Calculated properties

fluorite-type TiH2 (331) was studied in r²SCAN, where its surface formation energy equals 1.54 J/m².